Computed values

[harmonic transition-state theory on r2SCAN+rVV10//rev-vdW-DF2] dissociation of adsorbed COOH into adsorbed CO and OH on Al/Cu-terminated η2-CuAl(001) (axis setting b < c < a) (remark: the same calculation in rev-vdW-DF2 missed its lab check on barriers): log10 of the forward rate coefficient in s⁻¹ at 200 °C = 6.5, log10 of the forward rate coefficient in s⁻¹ at 300 °C = 7.7, log10 of the forward rate coefficient in s⁻¹ at 400 °C = 8.6, base-10 logarithm of the per-site reverse rate constant in s⁻¹ at 300 °C and unit coverages = 4.9
[harmonic transition-state theory on RPBE//rev-vdW-DF2] the reaction Ir(CH2CHCHCH2)* → Ir(CH2CHCHCH)* + H* on Ir(100): log10 of the forward rate coefficient in s⁻¹ at 200 °C = 7.4, log10 of the forward rate coefficient in s⁻¹ at 300 °C = 8.4, log10 of the forward rate coefficient in s⁻¹ at 400 °C = 9.1, base-10 logarithm of the per-site reverse rate constant in s⁻¹ at 300 °C and unit coverages = 7.3
[harmonic transition-state theory on r2SCAN+rVV10//rev-vdW-DF2] splitting of surface-bound MoF5 into adsorbed MoF4 and one fluorine adatom on the silicon-terminated (112) face of tetragonal MoSi2 precovered with 6.5 chlorine atoms per square nanometer, 1.24 nm² cell (remark: the same calculation in rev-vdW-DF2 missed its lab check on clean surfaces' barriers; the surface itself rearranges; the layer rearranges into a higher form than its reference, and a lower one may exist; may include a further rebuilding of the surface; may be too fast, as any rise to the separated fragments isn't counted): log10 of the forward rate coefficient in s⁻¹ at 200 °C = 5.3, log10 of the forward rate coefficient in s⁻¹ at 300 °C = 6.3, log10 of the forward rate coefficient in s⁻¹ at 400 °C = 7.0, log10 of the unblocked reaction probability per gas-surface encounter at 300 °C (no blocking by the layer) = 0.0
[harmonic transition-state theory on RPBE//rev-vdW-DF2] *CH2CHCHCO → *CH2CCHCO + *H on the Al/Ru-terminated RuAl(110) facet: log10 of the forward rate coefficient in s⁻¹ at 200 °C = 9.1, log10 of the forward rate coefficient in s⁻¹ at 300 °C = 10.0, log10 of the forward rate coefficient in s⁻¹ at 400 °C = 10.5, base-10 logarithm of the per-site reverse rate constant in s⁻¹ at 300 °C and unit coverages = 8.8, log₁₀ of the surface reaction probability per collision from the gas phase at 300 °C = 0.0
[harmonic transition-state theory on optB88-vdW//rev-vdW-DF2] dissociation of adsorbed Zr(CH3C(CH2)CH3)F3 into adsorbed ZrF3 and adsorbed CH3C(CH2)CH3 on Al-terminated D023-ZrAl3(110) (remark: the same calculation in rev-vdW-DF2 missed its lab check on barriers): log10 of the forward rate coefficient in s⁻¹ at 200 °C = -0.6, log10 of the forward rate coefficient in s⁻¹ at 300 °C = 1.8, log10 of the forward rate coefficient in s⁻¹ at 400 °C = 3.5, base-10 logarithm of the per-site reverse rate constant in s⁻¹ at 300 °C and unit coverages = 6.1
[harmonic transition-state theory on RPBE//rev-vdW-DF2] the reaction AlCl* → Al* + Cl* on Al/Cu-terminated θ-CuAl2(101): log10 of the forward rate coefficient in s⁻¹ at 200 °C = 6.2, log10 of the forward rate coefficient in s⁻¹ at 300 °C = 7.2, log10 of the forward rate coefficient in s⁻¹ at 400 °C = 8.0, base-10 logarithm of the per-site reverse rate constant in s⁻¹ at 300 °C and unit coverages = 9.1, log₁₀ of the surface reaction probability per collision from the gas phase at 300 °C = 0.0
[harmonic transition-state theory on rev-vdW-DF2] the reaction SiH2Cl2* → SiHCl2* + H* on Si-terminated NbSi2(10-12) precovered with 7.8 CH3O per nm², 1.53 nm² cell (remark: this method missed its lab check on clean surfaces' barriers; the surface itself rearranges; an adsorbed state may be short-lived; it may split as it lands; the saddle has no imaginary mode on a rigid slab; the layer rearranges into a higher form than its reference, and a lower one may exist): log10 of the forward rate coefficient in s⁻¹ at 200 °C = -3.7, log10 of the forward rate coefficient in s⁻¹ at 300 °C = -1.3, log10 of the forward rate coefficient in s⁻¹ at 400 °C = 0.4
[harmonic transition-state theory on optB88-vdW//rev-vdW-DF2] Ta(CH3OH)(CH3O)4(NH)* → Ta(CH3O)4(NH)* + CH3OH* on the N-terminated ε-TaN(10-11) surface (remark: the same calculation in rev-vdW-DF2 missed its lab check on barriers; an earlier saddle may be higher; no saddle was found on the path): log10 of the forward rate coefficient in s⁻¹ at 200 °C = 12.5, log10 of the forward rate coefficient in s⁻¹ at 300 °C = 12.7, log10 of the forward rate coefficient in s⁻¹ at 400 °C = 12.8, base-10 logarithm of the per-site reverse rate constant in s⁻¹ at 300 °C and unit coverages = 0.1
[harmonic transition-state theory on optB88-vdW//rev-vdW-DF2] elementary step HCOOH* → CHOH* + O* on CH3-covered Ru(0001) with 5.9 preadsorbed CH3 per nm², 1.02 nm² cell (remark: the same calculation in rev-vdW-DF2 missed its lab check on clean surfaces' barriers): log10 of the forward rate coefficient in s⁻¹ at 200 °C = 2.0, log10 of the forward rate coefficient in s⁻¹ at 300 °C = 3.7, log10 of the forward rate coefficient in s⁻¹ at 400 °C = 5.0
[harmonic transition-state theory on optB88-vdW//rev-vdW-DF2] reaction Ti(N(CH3)2)2Cl* → Ti(N(CH3)2)2* + Cl* on Si/Ti-terminated Ti5Si3(0001) (remark: the same calculation in rev-vdW-DF2 missed its lab check on barriers; the program warned about an electronic state): log10 of the forward rate coefficient in s⁻¹ at 200 °C = 7.6, log10 of the forward rate coefficient in s⁻¹ at 300 °C = 8.5, log10 of the forward rate coefficient in s⁻¹ at 400 °C = 9.2, base-10 logarithm of the per-site reverse rate constant in s⁻¹ at 300 °C and unit coverages = 5.5
[harmonic transition-state theory on optB88-vdW//rev-vdW-DF2] Ni(N,N,N',N'-tetramethylethylenediamine)Cl2* + AlI2* → Ni(N,N,N',N'-tetramethylethylenediamine)Cl* + AlClI2* on Al-terminated NiAl(100), tmeda: tetramethylethylenediamine (remark: the same calculation in rev-vdW-DF2 missed its lab check on barriers; an adsorbate has partly split; the barrier may be far too high, as the path may not begin at the reactant's lowest pose; only an estimate, as no saddle converged; further bonds break past the saddle): common logarithm of the rate constant of the forward reaction in s⁻¹ per site, at 200 °C and unit coverages = 1.5, common logarithm of the rate constant of the forward reaction in s⁻¹ per site, at 300 °C and unit coverages = 3.6, common logarithm of the rate constant of the forward reaction in s⁻¹ per site, at 400 °C and unit coverages = 5.1
[harmonic transition-state theory on RPBE//rev-vdW-DF2] surface reaction Mo(cyclo[CCHCHCHCH])_ads → Mo_ads + cyclo[CCHCHCHCH]_ads on Mo(110) (remark: an adsorbate's ring lies on the surface, and has nearly left its metal; the saddle has no imaginary mode on a rigid slab): log10 of the forward rate coefficient in s⁻¹ at 200 °C = 10.9, log10 of the forward rate coefficient in s⁻¹ at 300 °C = 11.1, log10 of the forward rate coefficient in s⁻¹ at 400 °C = 11.3
[harmonic transition-state theory on r2SCAN+rVV10//rev-vdW-DF2] MoCl4* → MoCl3* + Cl* over Si-terminated Mo3Si(110) in the presence of 7.4 CH3 per nm², 1.35 nm² cell (remark: the same calculation in rev-vdW-DF2 missed its lab check on clean surfaces' barriers; the layer has a lower arrangement that the search missed; the layer rearranges into a higher form than its reference, and a lower one may exist; may be too fast, as any rise to the separated fragments isn't counted): log10 of the forward rate coefficient in s⁻¹ at 200 °C = -4.3, log10 of the forward rate coefficient in s⁻¹ at 300 °C = -1.9, log10 of the forward rate coefficient in s⁻¹ at 400 °C = -0.3, log10 of the unblocked reaction probability per gas-surface encounter at 300 °C (no blocking by the layer) = -15.0
[harmonic transition-state theory on rev-vdW-DF2] Co(CO)2(NO)(ads) → Co(CO)(NO)(ads) + CO(ads) on mixed-terminated (Co/Si) CoSi2(110) (remark: this method missed its lab check on barriers; the saddle has no imaginary mode on a rigid slab): log10 of the forward rate coefficient in s⁻¹ at 200 °C = 12.3, log10 of the forward rate coefficient in s⁻¹ at 300 °C = 12.3, log10 of the forward rate coefficient in s⁻¹ at 400 °C = 12.3, base-10 logarithm of the per-site reverse rate constant in s⁻¹ at 300 °C and unit coverages = 8.0
[harmonic transition-state theory on r2SCAN+rVV10//rev-vdW-DF2] reaction Ni(CH3NC(CH3)NCH2)(Me-amd)* → Ni(Me-amd)* + CH3NC(CH3)NCH2* on Ni(111), Me-amd: N,N'-dimethylacetamidinate (remark: the same calculation in rev-vdW-DF2 missed its lab check on barriers; the barrier may be too low, as DFT didn't follow the whole path; DFT didn't follow the whole path): log10 of the forward rate coefficient in s⁻¹ at 200 °C = 7.0, log10 of the forward rate coefficient in s⁻¹ at 300 °C = 8.5, log10 of the forward rate coefficient in s⁻¹ at 400 °C = 9.5, base-10 logarithm of the per-site reverse rate constant in s⁻¹ at 300 °C and unit coverages = 6.2
[harmonic transition-state theory on r2SCAN+rVV10//rev-vdW-DF2] BHF2* → BHF* + F* on Pt(111) (remark: the same calculation in rev-vdW-DF2 missed its lab check on barriers; only an estimate, as no saddle converged; further bonds break past the saddle): log10 of the forward rate coefficient in s⁻¹ at 200 °C = 1.0, log10 of the forward rate coefficient in s⁻¹ at 300 °C = 3.0, log10 of the forward rate coefficient in s⁻¹ at 400 °C = 4.4, log₁₀ of the surface reaction probability per collision from the gas phase at 300 °C = -10.3